Simulation summary

| Crystal | Space group | Method | Calculated min. direct gap [eV] | Calculated band gap including spin-orbit coupling [eV] | Calculated lowest direct energy gap with spin–orbit effects [eV] |
|---|---|---|---|---|---|
| Ra3Y2MoO9 | P-3m1 | HSE06 | 3.33 | 3.19 | 3.24 |